Compound; Symmetry; Method; Result
Pd8 Pt1 Sr3; R-3m; DFT (r2SCAN); "Sr 4d partial density of states at the Fermi level per eV per Sr atom 0.14; Pd 4d partial density of states at the Fermi level per eV per Pd atom 0.82; Pt 5d partial density of states at the Fermi level per eV per Pt atom 0.99"
Ag1 Cu1 Rh1; P4/nmm; DFT (r2SCAN); "Rh 4d partial density of states at the Fermi level per eV per Rh atom 1.26; Cu 3d partial density of states at the Fermi level per eV per Cu atom 0.18; Ag 4d partial density of states at the Fermi level per eV per Ag atom 0.035"
Ag1 Ir2 Zn3; Cmmm; DFT (r2SCAN); "Ir 5d partial density of states at the Fermi level per eV per Ir atom 0.26; Ag 4d partial density of states at the Fermi level per eV per Ag atom 0.031; Zn 3d partial density of states at the Fermi level per eV per Zn atom 0.010"
Cl7 Cs3 In2; I4/mmm; r2SCAN+rVV10; "In 5s partial density of states at the Fermi level per eV per In atom 0.52; In 5p partial density of states at the Fermi level per eV per In atom 0.069; Cl 3p partial density of states at the Fermi level per eV per Cl atom 0.090"
Fe2 Sc1 Ta1; Fm-3m; DFT (r2SCAN); "Sc 3d partial density of states at the Fermi level per eV per Sc atom 0.15; Ta 5d partial density of states at the Fermi level per eV per Ta atom 0.31; Fe 3d partial density of states at the Fermi level per eV per Fe atom 0.36"
La2Rh2Al; C2/c; DFT (r2SCAN); "La 5d partial density of states at the Fermi level per eV per La atom 0.49; La 4f partial density of states at the Fermi level per eV per La atom 0.052; Rh 4d partial density of states at the Fermi level per eV per Rh atom 0.22; Al 3p partial density of states at the Fermi level per eV per Al atom 0.34"
La3Ga4Ge2; C2/m; DFT (r2SCAN); "La 5d partial density of states at the Fermi level per eV per La atom 0.59; La 4f partial density of states at the Fermi level per eV per La atom 0.066; Ga 4s partial density of states at the Fermi level per eV per Ga atom 0.013; Ga 4p partial density of states at the Fermi level per eV per Ga atom 0.15; Ge 4s partial density of states at the Fermi level per eV per Ge atom 0.011; Ge 4p partial density of states at the Fermi level per eV per Ge atom 0.096"
Mn2Co2IrPtGa2; P-4m2; DFT (r2SCAN); "Mn 3d partial density of states at the Fermi level per eV per Mn atom 0.35; Co 3d partial density of states at the Fermi level per eV per Co atom 0.39; Ir 5d partial density of states at the Fermi level per eV per Ir atom 0.39; Pt 5d partial density of states at the Fermi level per eV per Pt atom 0.13; Ga 4s partial density of states at the Fermi level per eV per Ga atom 0.020; Ga 4p partial density of states at the Fermi level per eV per Ga atom 0.15"
Ca3 In7 Ni4; C2/m; DFT (r2SCAN); "Ca 3d partial density of states at the Fermi level per eV per Ca atom 0.33; Ni 3d partial density of states at the Fermi level per eV per Ni atom 0.56; In 5s partial density of states at the Fermi level per eV per In atom 0.046; In 5p partial density of states at the Fermi level per eV per In atom 0.40"
Ca1 Zn2; P6/mmm; DFT (r2SCAN); "Ca 3d partial density of states at the Fermi level per eV per Ca atom 0.73; Zn 3d partial density of states at the Fermi level per eV per Zn atom 0.006"
Ag1 Sb2 Sn1 Te4; P2/m; r2SCAN+rVV10; Te 5p partial density of states at the Fermi level per eV per Te atom 0.20
Au5Ga; P21/m; DFT (r2SCAN); "Au 5d partial density of states at the Fermi level per eV per Au atom 0.078; Ga 4s partial density of states at the Fermi level per eV per Ga atom 0.12; Ga 4p partial density of states at the Fermi level per eV per Ga atom 0.36"
Ce1 Rh1 Zn1; Pnma; DFT (r2SCAN); "Ce 5d partial density of states at the Fermi level per eV per Ce atom 0.59; Ce 4f partial density of states at the Fermi level per eV per Ce atom 1.57; Rh 4d partial density of states at the Fermi level per eV per Rh atom 0.18; Zn 3d partial density of states at the Fermi level per eV per Zn atom 0.007"
Ca2 In3 Rh2 Sn1; Cm; DFT (r2SCAN); "Ca 3d partial density of states at the Fermi level per eV per Ca atom 0.28; Rh 4d partial density of states at the Fermi level per eV per Rh atom 0.49; In 5s partial density of states at the Fermi level per eV per In atom 0.059; In 5p partial density of states at the Fermi level per eV per In atom 0.43; Sn 5s partial density of states at the Fermi level per eV per Sn atom 0.051; Sn 5p partial density of states at the Fermi level per eV per Sn atom 0.44"
Te4 Ti1 Zr2; C2/m; r2SCAN+rVV10; "Zr 4d partial density of states at the Fermi level per eV per Zr atom 0.85; Ti 3d partial density of states at the Fermi level per eV per Ti atom 1.31; Te 5s partial density of states at the Fermi level per eV per Te atom 0.003; Te 5p partial density of states at the Fermi level per eV per Te atom 0.11"
Ca2 Mg1 Rh1 Sr1; P4/mmm; DFT (r2SCAN); "Sr 4d partial density of states at the Fermi level per eV per Sr atom 0.92; Ca 3d partial density of states at the Fermi level per eV per Ca atom 0.42; Rh 4d partial density of states at the Fermi level per eV per Rh atom 0.26"